DFT results

crystal	space group	case	functional	distance between Na and its closest neighboring atom at the core, charge +1 [Å]	Löwdin atomic charge of Na at the dislocation core (defect charge state +1) [e]	distance of the lowest-energy site from the dislocation core centre, charge state +1 [Å]	percentage excess in Voronoi volume, in the pristine core, at its preferred site in charge state +1 [%]
CdTe	F-43m	interstitial Na at the Cd core of the Frank partial of interstitial type, Burgers vector 1/3⟨111⟩, line along ⟨110⟩, fault plane (111), lowest core structure found, one defect per 18.5 Å of line	DFT (r2SCAN)	3.05	0.60	3.0	2.1